Simulation summary

Sc3HfCu2 (P4/mmm)
functional: DFT-PBEsol
minimum optical phonon frequency ω_min at the Γ point (imaginary modes negative): 80.86 cm^-1
basal-plane ρ_e-ph at room temperature: 37.23 micro-ohm cm
c-axis electron-phonon resistivity at room temperature: 63.55 micro-ohm cm
electron-phonon coupling constant λ: 0.501
electronic mean free path at room temperature: 3.297 nm